Computed values

Formula & Symmetry & Functional & Remark & Energy relative to the Immm phase [meV/atom] \\
\hline
calcium dioxide & C2/c & DFT-HSE06 & doubtful: it includes the strain energy of another functional's geometry & -7.80 \\
alpha-elemental nitrogen & Pa-3 & PBEsol+D3(BJ) & doubtful: it includes the strain energy of another functional's geometry & -11.58 \\